When Cr2Se3 [R-3] (+0.75% uniaxial strain along [0001]) is calculated with PBEsol, the calculated energy gap is 0.0 eV.